PBEsol ΔSCF on r2SCAN+rVV10 geometries predicts that a C atom (bonded to O and Mo; one of 5 alike) of intact adsorbed Mo(CO)6 on clean Si-Co-Si trilayer-terminated CoSi2(111) (adsorbate coverage of 0.91 per nm²) (remark: its lab check passed, but had no case like this; at best metastable, as a reacted form is lower) has an EB(C 1s) (EF = 0, calibrated to one experimental line) of 286.19 eV.
RPBE ΔSCF on r2SCAN+rVV10 geometries gives a C atom (bonded to 3 H and C; C-C 1.52 Å; one of 2 alike) of intact adsorbed GaEt3 on Mo(110)-(2×1)-O (θ = 1/2, 3-fold hollow sites) (adsorbate coverage of 0.89 per nm²) (remark: its lab check passed, but had no case like this; at best metastable, as a reacted form is lower) an EB(C 1s) (EF = 0, calibrated to one experimental line) of 283.83 eV.
HSE06 ΔSCF on r2SCAN+rVV10 geometries gives a C atom (in C2H5Zn; bonded to 2 H, C and Zn) of the adsorbed product of the step N-H* + ZnEt2 → N-ZnEt* + C2H6 on β-Si3N4(0001) (6.0 NH2/nm², 6.0 NH/nm²) (adsorbate coverage of 0.67 per nm²) (remark: its lab check passed, but had no case like this; the product may have lower forms) a binding energy Eb of the carbon 1s level with respect to the vacuum level of the surface without adsorbates (calibrated to one measured line) of 287.45 eV.
r2SCAN ΔSCF on r2SCAN+rVV10 geometries gives a C atom (bonded to 3 H and O) of intact adsorbed MeOH on TiO2(101) (anatase, clean surface) (adsorbate coverage of 0.86 per nm²) a binding energy Eb of the carbon 1s level with respect to the vacuum level of the surface without adsorbates (calibrated to one measured line) of 292.32 eV.
RPBE ΔSCF on r2SCAN+rVV10 geometries predicts that a C atom (bonded to H and 3 C; one of 3 alike) of gaseous tris(isopropylcyclopentadienyl)lanthanum (La(iPrCp)3) (isolated molecule) (remark: its lab check passed, but lacked some of these elements) has a C 1s core ionization energy (vacuum-level reference, calibrated using one measured peak) of 290.49 eV and a C 1s core-level shift with respect to C bound to 4 H atoms in gaseous CH4 of -0.35 eV.
PBEsol ΔSCF on r2SCAN+rVV10 geometries gives a C atom (bonded to H and 2 O) of intact adsorbed HCOOH on am-Al2O3 with a surface F concentration of 7.2 at./nm² (adsorbate coverage of 0.90 per nm²) (remark: its lab check passed, but had no case like this; one small patch, and a learned potential made the glass; the surface is metastable, as it has a lower form; less sure, as electrons probably drifted into a level that the hole pulls down) a binding energy Eb of the carbon 1s level with respect to the vacuum level of the surface without adsorbates (calibrated to one measured line) of 296.39 eV.
HSE06 ΔSCF on r2SCAN+rVV10 geometries gives a C atom (in C3H9Si; bonded to 3 H and Si; one of 3 alike) of reacted SiMe3Cl (split into C3H9Si (on N) and Cl (on Hf)) on HfO2(001) (monoclinic, aminated, 3.8 bridging NH2 + 3.8 bridging OH per nm²) (adsorbate coverage of 0.95 per nm²) (remark: its lab check passed, but had no case like this; the surface is metastable, as it has a lower form; other products may be lower) a binding energy Eb of the carbon 1s level with respect to the vacuum level of the surface without adsorbates (calibrated to one measured line) of 289.11 eV.
HSE06 ΔSCF on r2SCAN+rVV10 geometries predicts that a C atom (in a molecule with no bond to the surface; bonded to H, N and C; one of 2 alike) of intact adsorbed pyrrole on amorphous SiO2 surface with OH at an areal density of 4.1 nm⁻² (adsorbate coverage of 0.69 per nm²) (remark: its lab check passed, but had no case like this; one small patch, and a learned potential made the glass; the surface is metastable, as it has a lower form) has a binding energy Eb of the carbon 1s level with respect to the vacuum level of the surface without adsorbates (calibrated to one measured line) of 290.89 eV.
HSE06 ΔSCF on r2SCAN+rVV10 geometries gives a C atom (in C4H9O; bonded to 2 H, O and C) of reacted butanal (turned into C4H9O (with H from the slab, on Si)) on Si(100)-(2×1):H with H–Si–Si–H dimers (adsorbate coverage of 0.85 per nm²) (remark: other products may be lower) a binding energy Eb of the carbon 1s level with respect to the vacuum level of the surface without adsorbates (calibrated to one measured line) of 290.73 eV.
PBEsol ΔSCF on r2SCAN+rVV10 geometries gives a C atom (in C2H5Zn; bonded to 3 H and C) of reacted ZnEt2 (split into C2H5Zn (on Ge) and C2H5 (on Ge)) on pristine p(2×2)-reconstructed Ge(100) with buckled dimers (adsorbate coverage of 0.78 per nm²) (remark: its lab check passed, but had no case like this; other products may be lower) a binding energy Eb of the carbon 1s level with respect to the vacuum level of the surface without adsorbates (calibrated to one measured line) of 289.08 eV.
RPBE ΔSCF on r2SCAN+rVV10 geometries gives a C atom (in CH3; bonded to 3 H, and to 3 Ru of the surface) of the adsorbed product of the step SiMe3* → SiMe2* + Me* (earlier: SiMe3(NMe2) dissociates at its bond to NMe2) on Ru(0001) (clean surface) (adsorbate coverage of 0.99 per nm²) (remark: its lab check passed, but had no case like this; the product may have lower forms) an EB(C 1s) (EF = 0, calibrated to one experimental line) of 284.24 eV.
r2SCAN ΔSCF on r2SCAN+rVV10 geometries gives a C atom (in C2H7NSi; bonded to 3 H and N; one of 2 alike) of reacted SiH3(NMe2) (split into C2H7NSi (on Al and Ru) and 2 × H (on Ru)) on clean (110) surface of RuAl (adsorbate coverage of 1.00 per nm²) (remark: its lab check passed, but had no case like this; other products may be lower) an EB(C 1s) (EF = 0, calibrated to one experimental line) of 285.31 eV.